When defect chalcopyrite HgGa<sub>2</sub>Te<sub>4</sub> is calculated with DD-RSH-CAM with spin-orbit coupling, the theoretical band gap E<sub>g</sub> is 1.5 eV.